Simulation summary

Compound	Theory	Remark	ΔE<sub>r</sub> (each adsorbed species calculated separately) [eV]
the reaction CH2CHCCH2O* + O* → CHCHCCH2O* + OH* on Ru(10-15)	optB88-vdW//rev-vdW-DF2	not checked against measurements	0.03